Calculated properties

non-crystalline hafnium oxynitride (N/(N+O) = 0.5) by r2SCAN+rVV10 (remark: a learned potential made the glass) → Cahill-Pohl minimum thermal conductivity at 300 K 0.89 W/m·K, Cahill–Pohl κ_min in the high-temperature limit 0.99 W/m·K, speed of sound (longitudinal) 4.78 km s⁻¹, transverse speed of sound 2.48 km s⁻¹
non-crystalline Cu0.63N0.16Ti0.14Ni0.07 by r²SCAN (remark: a learned potential made the glass; the alloy has partly unmixed; some cells are partly ordered) → harmonic vibrational heat capacity per unit mass at 500 K 0.447 J/g·K, harmonic vibrational heat capacity per unit mass at 600 K 0.454 J/g·K